DFT results

DFT-HSE06 gives PtBiS (P213) (remark: without LO-TO splitting) a highest zone-center phonon frequency of 261 cm-1.
DFT-PBEsol predicts that rhombohedral V$_3$Te$_4$ (R$\bar{3}$, no. 148) (remark: without LO-TO splitting) has a highest zone-center phonon frequency of 293 cm-1.
DFT-r2SCAN predicts that tetragonal Co$_2$PtCu (P4mm, no. 99) (remark: without LO-TO splitting) has a highest zone-center phonon frequency of 261 cm-1.
PET-OMat-S (machine-learned potential) gives Nb2Mn3Al (P4/mmm) (remark: without LO-TO splitting) a highest zone-center phonon frequency of 316 cm-1.
DFT-HSE06 gives orthorhombic PdPtSi$_2$ (Pmc2$_1$, no. 26) (remark: without LO-TO splitting) a highest zone-center phonon frequency of 401 cm-1.
HSE06+D3(BJ) gives monoclinic AsSeF (P2$_1$, no. 4) (remark: without LO-TO splitting) a highest zone-center phonon frequency of 583 cm-1.
PET-MAD-S 1.6 (machine-learned potential) gives tetragonal Mg$_2$Hg$_3$Te$_5$ (I$\bar{4}$m2, no. 119) (remark: without LO-TO splitting) a highest zone-center phonon frequency of 271 cm-1.
DFT-PBEsol gives hexagonal BaCaAsH (P6$_3$mc, no. 186) (remark: without LO-TO splitting) a highest zone-center phonon frequency of 830 cm-1.
PET-OMat-S (machine-learned potential) gives tetragonal Co$_2$AuSn (P4/mmm, no. 123) (+2% biaxial strain in the (100) plane, other dimensions held) (remark: without LO-TO splitting) a highest zone-center phonon frequency of 202 cm-1.
DFT-PBEsol predicts that HfPdCuIn (F-43m) (remark: without LO-TO splitting) has a highest zone-center phonon frequency of 163 cm-1.
DFT-PBEsol predicts that rhombohedral K$_5$HCl$_4$ (R$\bar{3}$m, no. 166) (remark: without LO-TO splitting) has a highest zone-center phonon frequency of 647 cm-1.
DFT-PBEsol predicts that Bi2YS4Cl (C2/m) (remark: without LO-TO splitting) has a highest zone-center phonon frequency of 306 cm-1.